Ca3SiO4(O2) in Pnma, ISPIN = 1; r2SCAN+rVV10; density 3.16 g/cm³; cohesive energy 5.84 eV/atom
Sc3Zr4Ir4Cu3Sn3Sb4 in C2; r²SCAN; density 8.80 g/cm³; energy above competing phases 45 meV/atom; cohesive energy 5.37 eV/atom
MgIn10Se8S8 in R-3m; r2SCAN+rVV10; density 5.17 g/cm³; cohesive energy 3.51 eV/atom
Ag16In16TeSe16S15 in P1; HSEsol; density 5.49 g/cm³
Li5V12O30 in C2/m; r²SCAN; density 3.47 g/cm³; energy above competing phases 20 meV/atom; cohesive energy 5.73 eV/atom; states at Fermi level 0.22 per eV per atom
KLa2Te3 in P6_3/mmc; r2SCAN+rVV10; density 5.27 g/cm³; energy above competing phases 16 meV/atom; cohesive energy 4.58 eV/atom; states at Fermi level 0.34 per eV per atom
Ba2LaIn4B4N4 in P-6m2; r²SCAN; density 5.10 g/cm³; energy above competing phases 110 meV/atom; cohesive energy 5.07 eV/atom; states at Fermi level 0.40 per eV per atom
Ca2Ta4C5 in P-3m1; r²SCAN; density 9.54 g/cm³; energy above competing phases 81 meV/atom; cohesive energy 7.18 eV/atom; states at Fermi level 0.41 per eV per atom